Simulation summary

CsMg₄P₃ (P4/mmm) was studied in HSE, where its calculated least direct gap equals 2.10 eV and its calculated band gap with spin-orbit coupling equals 2.02 eV. BiS₆Sb₃ (P2₁/m) was studied in HSE, where its calculated least direct gap equals 1.51 eV and its calculated band gap with spin-orbit coupling equals 1.24 eV. GaLaSe₂ (Pm) was studied in HSE, where its calculated least direct gap equals 1.74 eV and its calculated band gap with spin-orbit coupling equals 0.96 eV. AlCuMg₂Te₄ (Pmn2₁) was studied in HSE, where its calculated least direct gap equals 2.56 eV and its calculated band gap with spin-orbit coupling equals 2.32 eV.